First-principles data

## BeCd3Te4 (I-42m, no. 121)
r²SCAN+rVV10 results
volume per atom: 31 Å^3/atom

## FeCo2 (I4/mmm)
r2SCAN results
width of the photon-energy interval showing hyperbolic behaviour: 0.00 eV
chroma C*: 6
color coordinate L*: 75
a* value: 6
b* component in CIE L*a*b* color space: 0.0
plasma energy (minimum over polarisation directions): 7.01 eV

## Ruddlesden-Popper Mo2Sr3O7 (I4/mmm, no. 139)
r2SCAN results
compression modulus: 159 GPa

## Fe9Ca4O17 (P1, no. 1)
r²SCAN+U+rVV10 results
volume per atom: 12 Å^3/atom